Task: estimate the MEAM (force field) result for the (111) face of Nb [#227] (6.6 Å film).
Answer: surface energy 2.15 J/m2
In experiments on Nb (Im-3m), the mean surface energy is 2.1 J/m² (high temperature, printed temperature unit doubtful).

Q: What does r²SCAN give for the (100) face of CuIr8 [#139] (8.1 Å film)?
A: The surface energy is 3.03 J/m2.

Q: What does WC give for the (100) surface of HfSn2GeO8 [Cmmm] (9.9 Å film) (remark: doubtful: it includes the strain energy of another functional's geometry)?
A: The surface energy is 1.10 J/m2.

Q: What does DFT-LDA give for the (100) face of ordered In0.8Ga0.2As0.8Sb0.2 [#119] (8.6 Å film) (remark: doubtful: it includes the strain energy of another functional's geometry)?
A: The surface energy is 0.61 J/m2.

Task: estimate the DFT-LDA result for the (110) face of FeTi4Zn [#123] (10.4 Å film) (remark: doubtful: it includes the strain energy of another functional's geometry).
Answer: surface energy 2.26 J/m2

Q: What does PET-MAD-S 1.6 (machine-learned potential) give for the (11-20) face of HfPo [#194] (3.7 Å film)?
A: The surface energy is 0.57 J/m2.

Task: estimate the r²SCAN result for the (10-10) face of AuPt2Sn6 [#162] (11.5 Å film).
Answer: surface energy 0.92 J/m2

Task: estimate the r²SCAN result for the (100) face of GeSc5Te4 [#87] (13.7 Å film).
Answer: surface energy 0.83 J/m2